Computed values

r²SCAN+U gives 2H-SrNiO3 (10-12) (2 O termination above SrO) a calculated band gap at the surface of 0.00 eV.
r²SCAN predicts that BaSnSi3O9 (11-20) [P-6c2, hexagonal] (half a plane of Si2O4 termination above O) has a calculated band gap at the surface of 0.94 eV.
r²SCAN gives GaNbO4 (010) [C2/m, monoclinic] (GaNbO4 termination above GaNbO4) a calculated band gap at the surface of 3.43 eV.
r²SCAN+rVV10 predicts that YI3 (0001) [R-3, rhombohedral] (3 I termination above 2 Y) has a calculated band gap at the surface of 3.09 eV.
r²SCAN+rVV10 predicts that the (010) surface plane of Pb6O4(BO3)(NO3) [Pmmn, orthorhombic] (Pb termination above Pb and 2 O) has a calculated band gap at the surface of 2.39 eV.
r²SCAN predicts that Sr6YRh(BO3)6 (10-11) [R-3, rhombohedral] (half a plane of YO2 termination above B) has a calculated band gap at the surface of 1.74 eV.
r²SCAN gives the (201) surface of Ho2O3 [Ia-3] (ending in O over Ho, HoO2, 2 O and O) (remark: 4f levels left out) a calculated band gap at the surface of 2.73 eV.
r²SCAN gives AgAuF4 (112) [I4/mcm, tetragonal] (F termination above 2 F) a calculated band gap at the surface of 1.28 eV.
r²SCAN predicts that Rb2LiLa(BO3)2 (10-2) [P21/c, monoclinic] (Li termination above O) has a calculated band gap at the surface of 3.61 eV.
r²SCAN predicts that the (0001) surface of Li3LaAs2 [P-3m1] (ending in half a plane of Li over Li and As) has a calculated band gap at the surface of 0.81 eV.
r²SCAN predicts that barite-type BaSeO4 (100) (O termination above Ba) has a calculated band gap at the surface of 4.60 eV.
r²SCAN+rVV10 gives PbSe3 (100) [P21/m, monoclinic] (Se termination above Se and Pb) a calculated band gap at the surface of 0.30 eV.